Formula; Space group; Functional; ε′(633 nm); Im(ε) at 633 nm
tetragonal V₂Mo₃Ru; I4₁/amd; r2SCAN; 3.7; 35